DFT results

Task: estimate the r2SCAN+U result for Na2CuMnF6 [P21/c].
Answer: density ρ 3.85 g/cm³ and signed distance to the hull of all other phases (positive above) 8 meV atom⁻¹

Task: estimate the PBE result for Cs2NaI [R-3m].
Answer: density ρ 2.43 g/cm³, signed distance to the hull of all other phases (positive above) 74 meV atom⁻¹, E_coh 1.67 eV per atom and total density of states (TDOS) at EF 0.25 per eV per atom

Task: estimate the r2SCAN+rVV10 result for CaNi(CN)2 [P3m1].
Answer: density ρ 3.21 g/cm³, E_coh 5.60 eV per atom and total density of states (TDOS) at EF 0.065 per eV per atom

Q: What does PBE give for Y3Mg2Al9 [Immm]?
A: The density ρ is 3.25 g/cm³, the E_coh is 3.63 eV per atom and the total density of states (TDOS) at EF is 0.32 per eV per atom.

Task: estimate the PBE result for Fe12As5 [R32].
Answer: density ρ 8.18 g/cm³, signed distance to the hull of all other phases (positive above) 67 meV atom⁻¹, E_coh 4.40 eV per atom and total density of states (TDOS) at EF 0.67 per eV per atom

Q: What does PBE give for Cs3Ag2AuBi2 [C2/m]?
A: The density ρ is 6.28 g/cm³, the signed distance to the hull of all other phases (positive above) is 1 meV atom⁻¹ and the E_coh is 2.24 eV per atom.

Q: What does r2SCAN give for Sr6MgPdHg2 [Immm]?
A: The density ρ is 4.86 g/cm³, the signed distance to the hull of all other phases (positive above) is 63 meV atom⁻¹, the E_coh is 2.10 eV per atom and the total density of states (TDOS) at EF is 0.74 per eV per atom.

Task: estimate the r2SCAN+U result for Gd3CrO5Te [P4mm].
Answer: density ρ 7.52 g/cm³ and signed distance to the hull of all other phases (positive above) 269 meV atom⁻¹